Relaxed structures from a DFT study of the gas-phase insertion Si(CH3)4 + SiF2 → CH3Si(CH3)2SiF2CH3

They can include metastable forms and fragments. Learned potentials proposed many of the starting structures.

A free molecule (4 C, 2 F, 12 H and 2 Si atoms, singlet), relaxed in ωB97X-D3(BJ):
20
pbc="F F F"
C -0.098 -2.046 -0.222
H -0.657 -2.243 -1.15
H 0.975 -2.172 -0.44
H -0.383 -2.814 0.515
Si -0.464 -0.328 0.437
C -2.294 -0.135 0.79
H -2.623 -0.858 1.554
H -2.52 0.877 1.159
H -2.891 -0.305 -0.119
C 0.543 -0.004 1.987
H 0.275 -0.719 2.782
H 1.622 -0.107 1.792
H 0.364 1.012 2.371
Si 0.166 1.228 -1.181
C 1.946 1.225 -1.697
H 2.225 0.245 -2.117
H 2.598 1.426 -0.833
H 2.134 1.996 -2.461
F -0.728 1.013 -2.504
F -0.191 2.71 -0.661
